DFT results

compound & symmetry & system & theory & result & lab value \\
\hline
MAX-phase V$_2$GaC & - & - & r2SCAN+SOC & volume per atom 11.8 Å^3/atom & - \\
CsRbNaAlH6 & F-43m & +1% biaxial strain in the (001) plane, other dimensions held & r²SCAN & static dielectric constant κ 8.7 & - \\
PtPdNi2Si2 & P4mm & - & PBEsol & density of states N(E) averaged over approximately E$_F$ ± 0.2 eV 0.156 states/eV per atom; modulus of rigidity (Hill average) 75.11 GPa; E$_{Hill}$ 202.5 GPa; stiffness matrix element C11 278.3 GPa; stiffness matrix element C12 198.1 GPa; stiffness matrix element C13 167.8 GPa & - \\
ferroelectric LiTaO$_3$ & - & - & r2SCAN+D3(BJ) & mean electronic dielectric constant ε$_∞$ 4.628; orientationally averaged refractive index in the long-wavelength limit 2.151; double refraction (n$_e$ − n$_o$) 0.009 & electronic permittivity = 4.53 (single crystal, along c, 300 K, infrared reflectivity fit), refractive index = 2.18 (single crystal, at 633 nm, listed as n0), size of the birefringence = 0.002 (stoichiometric composition) \\
rhombohedral In$_2$Ga$_2$AlSb$_5$ & R3m & - & r²SCAN & volume per atom 31.5 Å^3/atom & - \\
rhombohedral AgAs$_3$ & R$\bar{3}$m & - & r2SCAN+D3(BJ)-ATM & formation energy from the elements 0.18 eV per atom & - \\
orthorhombic CaMgGe$_3$ & Pmn2$_1$ & - & r²SCAN & mass density 3.821 g/cm^3; mean nearest-neighbour distance 2.620 angstrom; unit-cell parameter a 4.305 angstrom; b 8.290 angstrom; cell parameter along the c axis 6.873 angstrom; mean bond length at the Ge site for 4-fold coordination 2.586 angstrom & - \\
Li2ZnSnS3Se & P1 & - & HSE06 & conduction-band effective mass 0.35 m_0 & - \\
trigonal RaP$_2$O$_6$ & P$\bar{3}$1m & on the lattice of RaAs2O6 & r²SCAN & mean nearest-neighbour distance 1.907 angstrom; average P-site bond length (6 nearest neighbors) 1.790 angstrom & - \\
AlB3P2Bi2 & Cmm2 & - & r²SCAN & volume per atom 18.1 Å^3/atom & - \\
WNi2Pt2 & C2/m & - & PBEsol & formation energy from the elements -0.25 eV per atom & - \\
tetragonal Mn$_3$Co$_4$Si & I4/mmm & - & r²SCAN & lowest Γ-point phonon frequency excluding acoustic modes (imaginary reported as negative) 208.9 cm-1 & - \\